## FeNiCuGe2 (Pmma)
DFT (r2SCAN) results
remark: with most of the surface rearranged
elongation of the Wulff shape: 1.03
flatness of the Wulff construction: 1.006
weighted surface energy of the Wulff shape: 1.42 J m⁻²
formation energy of a 5-nanometer particle: 0.060 eV per atom
equilibrium crystal shape (ECS) sphericity Ψ: 0.97